Calculated properties

At the hybrid DFT (HSE06) level, sulfur at the oxygen position in alpha-Al₂O₃ (charge +4, S relaxed off the site, like an interstitial beside a vacancy) shows a S–Al distance for the 3rd nearest Al atom among the neighbors of S and of its initial site of 2.92 Å, a stretching constant k(S–Al) for the 3rd nearest Al among atoms neighboring S or its starting site of 1.6 eV/Å², a S–Al distance (4th nearest Al among the neighbors of S and of its original site) of 3.28 Å and a S–Al stretching force constant for the 4th nearest Al among the neighbors of S and of its initial site of 1.1 eV/Å².
According to r2SCAN+rVV10, the band of the O-H stretch of weakly hydrogen-bonded OH bonded to B (one mode per cell) at the reacting site before the step B-O-H* + HfCl4 → B-O-HfCl3* + HCl (earlier: BCl3 binds at O-H and loses Cl as HCl, then H2O replaces the grafted group's Cl with OH, releasing HCl (twice)) on α-cristobalite SiO₂(101) surface with 4.9 single silanol groups per nm² (1.6 nm² cell) (remark: such values missed their lab check in r2SCAN+rVV10; rough for a hydrogen-bonded group) has a ν_anh (Morse estimate) of 3540 1/cm.
At the hybrid DFT (HSE06) level, Sc on Hf's site next to Sn on Hf's site in monoclinic HfO2 (P21/c) (charge 0, spin 1/2, about C1 symmetry, nucleus: O with 3 Hf at 2.03 to 2.16 Å, 2.78 Å from the atom with the most spin) shows a principal component of A(¹⁷O) with the smallest absolute value of 0.40 MHz, a ¹⁷O A-tensor eigenvalue of intermediate magnitude of 0.79 MHz, a ¹⁷O A-tensor eigenvalue of largest magnitude of -24.7 MHz and a core contribution to the ¹⁷O Fermi contact term of 7.05 MHz.
At the hybrid DFT (HSE06) level, interstitial Ru in alpha-SnO (P4/nmm) (remark: an unsure finite-size correction; a lower state may be missing; a charge may not be stable; this method missed its lab check on levels) shows a ZPL energy for hole capture by the +1 charge state of 0.18 eV, a Franck–Condon shift for hole capture at charge +1 of 0.52 eV and a classical hole capture barrier (q = +1) of 0.05 eV.
According to HSE06-D3(BJ)//r2SCAN+rVV10, the etch step (*Ge)GeBr3 → *GeBr + GeBr2(g) (GeBr2 leaving) on (111)-oriented germanium in which every top surface atom carries one H atom (1.25 nm² cell) (remark: r2SCAN+rVV10 missed its lab check on barriers) has a forward barrier height ΔE‡ of 1.11 eV and an effective barrier (largest energy rise from an earlier to a later state along the pathway, including desorption) of 1.27 eV.
At the PBE0-D3(BJ)//ωB97X-D3(BJ) level, the gas-phase ligand exchange ZrF4 + SiH(CH3)3 → ZrHF3 + SiF(CH3)3 (remark: not checked against measurements) shows a 298 K activation enthalpy for the singlet channel measured from the separated-reactant asymptote of 78.9 kJ/mol.
According to r2SCAN+rVV10, AlN with dual cation substitution by Be (12.5%) and Hf (12.5%) in the layered-hexagonal (h-BN-type) phase, layers held planar (stress-free, one quasi-random Al36Be6Hf6N48 cell) (remark: not checked against measurements) has a unit-cell dimension a of 3.305 Å and a c-axis lattice parameter of 4.270 Å.
At the r2SCAN on r2SCAN+rVV10 geometries level, a C atom (in C12H29N3Ta; bonded to 3 H and C; one of 7 alike) of the adsorbed product of the step O-H* + Ta(NtBu)(NEt2)3 → O-Ta(NtBu)(NEt2)2* + HNEt2 on a-Ta₂O₅ functionalized with OH at 4.7 groups/nm² (coverage 0.79 per nm²) (remark: one small patch, and a learned potential made the glass; the surface is metastable, as it has a lower form; the product may have lower forms) shows a ground-state Bader charge of C of 0.01 e, a C Bader charge (core-hole state, incl. hole charge) of -1.09 e, a Bader electrons gained by the adsorbate upon core-hole creation (overestimates the charge transfer) of 0.07 and an initial-state C 1s CLS range over like atoms (max − min) of 0.48 eV.
According to transition-state theory with Eckart tunneling on ωB97M-V//ωB97X-D3(BJ), the protonolysis reaction MoOCl₃(g) + HCOOH(g) → MoO(HCOO)Cl₂(g) + HCl(g) (remark: this method missed its lab check on rates; overstated, as the saddle lies below the reactants) has a log10 of the ratio of reaction rate to collision rate at 100 °C in the high-pressure limit of -5.0, a log10 of the ratio of reaction rate to collision rate at 200 °C in the high-pressure limit of -5.2, a log10 of the ratio of reaction rate to collision rate at 300 °C in the high-pressure limit of -5.3 and a log10 of the ratio of reaction rate to collision rate at 400 °C in the high-pressure limit of -5.4.
At the PBEsol on r2SCAN geometries level, the recoil ejection of SiHCl2 from the surface of Si(110), with one H on each top Si atom, then modified (added HCl: 2.4 per nm²) (kick along the outward normal to the group SiHCl2 as a whole, which has 1 Si-Si bond to the surface and whose Si lies 1.19 Å below the highest atom, 1.25 nm² cell at 0 K) (remark: the same calculation in r2SCAN missed its lab check on differences between elements' cohesive energies) shows an energy to remove a neutral SiHCl₂ fragment to infinity without any relaxation of 3.18 eV.
According to harmonic transition-state theory on r2SCAN+rVV10//rev-vdW-DF2, the surface reaction SiHCl₃(ad) → SiHCl₂(ad) + Cl(ad) on the Si termination of tetragonal WSi₂(112) in the presence of preadsorbed Si (14.5 atoms per nm²) (1.24 nm² cell) (remark: the same calculation in rev-vdW-DF2 missed its lab check on clean surfaces' barriers; the surface itself rearranges; an adsorbed state may be short-lived; the search may have missed a lower arrangement of the layer; the saddle is mainly another motion than the bond's breaking) has a 300 °C reverse rate constant per site at unit coverages, log10(k/s⁻¹) of -4.5.
According to r2SCAN ΔSCF on r2SCAN+rVV10 geometries, a C atom (in C7H12NOZr; bonded to 3 H and N; one of 2 alike) of the adsorbed product of the step O-Zr(C5H5)(NMe2)2* + H2O → O-Zr(C5H5)(NMe2)(OH)* + HNMe2 (earlier: ZrCp(NMe2)3 binds at O-H and loses NMe2 as HNMe2) on a-InGaZnO₄ functionalized with OH at 6.9 groups/nm² (coverage 0.86 per nm²) (remark: not checked against measurements; one small patch, and a learned potential made the glass; the surface is metastable, as it has a lower form; the product may have lower forms) has a C 1s core-level shift (CLS) referenced to C with 3 H and one N as bonded neighbors in an isolated ZrCp(NMe2)3 molecule of -0.52 eV, an initial-state part of the C 1s shift (relative to C bonded to 3 H and N in gaseous ZrCp(NMe2)3) of 0.32 eV and a final-state effect on the C 1s BE shift relative to C bonded to 3 H and N in gaseous ZrCp(NMe2)3 of -0.84 eV.
According to r2SCAN on r2SCAN+rVV10 geometries, the reaction Si-O + H2S → Si-SH + H-O of one molecule with one Si-O bond in organosilicate glass (SiCOH) with one methyl group to three Si (modelled as Si30C10O55H30) (mean over 3 typical bonds) (remark: the same calculation in r2SCAN+rVV10 missed its lab check on reaction energies; the glass is a bond-switching model; at some sites the attacked bond doesn't fully break) has a net reaction energy E_rxn (reference: molecule in vacuum and empty glass matrix, negative values favorable) of 1.64 eV.
According to HSE06-D3(BJ)//r2SCAN+rVV10, the reaction SiH2(g) + H* → SiH3* (insertion in a surface bond) at a surface Si atom on H-covered 4H-SiC(0001) (0.98 nm² cell) (remark: not checked against measurements; a structure isn't fully relaxed) has a reaction energy ΔE, separated reactants → product, at the most favorable site found of -2.76 eV.
At the r2SCAN with half a core hole level, an O atom (neighbours In at 2.04 Å (which has 5 O), In at 2.07 Å (5 O), In at 2.10 Å (5 O)) in amorphous 10:1:1 indium-gallium-zinc oxide (defect-free, quenched sample 4, 1 eV broadening, energy scale calibrated to ZnO's measured peak) (remark: such values missed their lab check; a learned potential made the glass) shows a rising-edge energy at 0.25 Mb in the O K-edge absorption spectrum of 531.22 eV, an E_centroid (O K-edge XAS, 528–548 eV) of 538.33 eV, an O K-edge XANES peak energy (peak 1 of 4) of 533.5 eV, a photon energy of O K-edge absorption peak 2 of 4 of 536.2 eV, an O K-edge XAS peak energy E_peak (3rd of 4) of 543.1 eV and an O K-edge XAS peak position (4th of 4 peaks) of 547.1 eV.
According to DFT (r2SCAN), an O atom (bonded to 3 Ga; to 3 Ga and 1 Zn without the defect; 3.80 Å from the defect) at interstitial H (charge -1; as a hydroxyl; nearest metals Zn at 2.4 Å, In at 2.7 Å, In at 2.8 Å, In at 2.8 Å and Ga at 3.4 Å) in amorphous 4:2:3 indium-gallium-zinc oxide (remark: such values missed their lab check; a learned potential made the glass; it may ionize in a larger cell; metals trap two of the electrons, and in HSE06 such forms are almost never as stable as charge +1; includes a lasting rearrangement of the glass) has a ¹⁷O quadrupolar coupling constant C_Q of 4.25 MHz and an EFG tensor asymmetry of 0.39.